rhombohedral Al4C3 (R-3m) by AFQMC on cohesion (against r2SCAN) => correction by AFQMC to the cohesive energy -0.04 eV per atom
TlF (Fm-3m) by AFQMC on cohesion (against r2SCAN) => correction by AFQMC to the cohesive energy 0.13 eV per atom
SrGeO3 (Pm-3m) by AFQMC on cohesion (against r2SCAN+rVV10) => correction by AFQMC to the cohesive energy -0.17 eV per atom
CaLiN (Pnma) by AFQMC on cohesion (against r2SCAN) => correction by AFQMC to the cohesive energy -0.10 eV per atom
Ba2AsCl (R-3m) by AFQMC on cohesion (against r2SCAN+rVV10) => correction by AFQMC to the cohesive energy -0.26 eV per atom
TlBH4 (F-43m) by AFQMC on cohesion (against r2SCAN) => correction by AFQMC to the cohesive energy 0.02 eV per atom
CaCN2 (Pnnm) by AFQMC on cohesion (against r2SCAN) => correction by AFQMC to the cohesive energy -0.12 eV per atom
Li2CN2 (I4/mmm) by AFQMC on cohesion (against r2SCAN) => correction by AFQMC to the cohesive energy -0.01 eV per atom
Ca(HF2)2 (Fddd) by AFQMC on cohesion (against r2SCAN) => correction by AFQMC to the cohesive energy -0.06 eV per atom
Na3As (P6_3/mmc) by AFQMC on cohesion (against r2SCAN) => correction by AFQMC to the cohesive energy -0.01 eV per atom
sinoite (Si2ON2) by AFQMC on cohesion (against r2SCAN) => correction by AFQMC to the cohesive energy 0.05 eV per atom
BaLiH3 (Pm-3m) by AFQMC on cohesion (against r2SCAN) => correction by AFQMC to the cohesive energy 0.00 eV per atom
SnBr2 (Pnnm) by AFQMC on cohesion (against r2SCAN+rVV10) => correction by AFQMC to the cohesive energy 0.04 eV per atom
PbMgC2O6 (R-3) by AFQMC on cohesion (against r2SCAN) => correction by AFQMC to the cohesive energy -0.03 eV per atom
CsB3H8 (Cmcm) by AFQMC on cohesion (against r2SCAN) => correction by AFQMC to the cohesive energy -0.05 eV per atom
α-GaAgO2 by AFQMC on cohesion (against r2SCAN) => correction by AFQMC to the cohesive energy -0.02 eV per atom
Mg2NCl (R-3m) by AFQMC on cohesion (against r2SCAN) => correction by AFQMC to the cohesive energy -0.01 eV per atom
beta-BeO by AFQMC on cohesion (against r2SCAN) => correction by AFQMC to the cohesive energy -0.10 eV per atom
BaLi4P2 (R-3m) by AFQMC on cohesion (against r2SCAN) => correction by AFQMC to the cohesive energy 0.07 eV per atom
NaRbO (P4/nmm) by AFQMC on cohesion (against r2SCAN) => correction by AFQMC to the cohesive energy 0.02 eV per atom
CaAgSeF (P4/nmm) by AFQMC on cohesion (against r2SCAN) => correction by AFQMC to the cohesive energy -0.11 eV per atom
δ-AlLiO2 by AFQMC on cohesion (against r2SCAN) => correction by AFQMC to the cohesive energy 0.03 eV per atom